- film of cubic Sc3InN(110) on monoclinic As2Se3(010): r²SCAN+rVV10 (remark: this method failed a lab check: work of separation) work of separation 2.53 J/m²
- Na(110)/BaO-terminated BaZrO3(001) interface: r²SCAN+rVV10 with HSE06 band edges electron barrier 0.839 eV
- cubic SrSe(100) with an orthorhombic CaB2O4(101) overlayer: r²SCAN+rVV10 with HSE06 band edges valence offset (film less substrate) -3.47 eV, conduction offset (film less substrate) 0.811 eV
- Sn/InAs(001) Schottky contact: DFT (r2SCAN) interface energy 0.178 J/m²
- film of cubic PrH2(110) on NaCl-type HgPo(110): r²SCAN+rVV10 work of separation 1.80 J/m², shortest distance across 2.81 Å, contact potential -2.69 eV
- monoclinic Al2O3(100) with a cubic SrO(100) overlayer: r²SCAN+rVV10 with HSE06 band edges valence offset (film less substrate) 1.10 eV, conduction offset (film less substrate) -0.762 eV
- Fm-3m Al(110) on Cmc21 Si2N2O(110), fit 2: r²SCAN+rVV10 with HSE06 band edges (remark: this method failed a lab check: a barrier's change between two metals on one substrate) electron barrier 3.47 eV, hole barrier 3.18 eV
- film of body-centered cubic Li(100) on orthorhombic NiSi(011), fit 3: r²SCAN+rVV10 work of separation 2.42 J/m², shortest distance across 2.42 Å, contact potential -1.78 eV